DFT results

We ran r2SCAN+rVV10 on hexagonal Tb(0001) grown on hexagonal GaN(0001)A (remark: this method failed a lab check: work of separation) and found that its work of separation is 3.76 J/m².
We ran r2SCAN+rVV10 on SiC(110) [F-43m] grown on cubic SnTe(100) and found that its work of separation is 1.51 J/m², its shortest interfacial contact distance is 2.30 Å and its interfacial dipole shift is 1.08 eV.
We ran r2SCAN+rVV10 on cubic DyH2(111) grown on γ′-Cu3Al(001) and found that its work of separation is 2.02 J/m², its shortest interfacial contact distance is 1.72 Å and its work function of DyH2 minus that of Cu3Al is -1.89 eV.
We ran r2SCAN+rVV10 on orthorhombic Co2Si(101) grown on fcc Cu(111), coincidence cell 4 and found that its work of separation is 3.66 J/m², its shortest interfacial contact distance is 2.28 Å and its work function of Co2Si minus that of Cu is -0.206 eV.
When bcc Li(110) grown on α-Pt2Si(101) is calculated with r2SCAN+rVV10, the work of separation is 2.57 J/m², the shortest interfacial contact distance is 2.47 Å and the work function of Li minus that of Pt2Si is -1.84 eV.
We ran r2SCAN+rVV10 on cubic GaN(111)A grown on 6H SiC(0001)B and found that its work of separation is 7.20 J/m² and its shortest interfacial contact distance is 1.88 Å.
When I4/m Ti5Te4(110) on Fm-3m InTe(100), fit 2 is calculated with r2SCAN+rVV10, the work of separation is 0.626 J/m², the shortest interfacial contact distance is 2.86 Å and the work function of Ti5Te4 minus that of InTe is -0.750 eV.
We ran r2SCAN+rVV10 on tetragonal Rb2CaH4(001) grown on monoclinic Te2O5(001) and found that its work of separation is 0.655 J/m², its shortest interfacial contact distance is 1.77 Å and its interfacial dipole shift is -2.74 eV.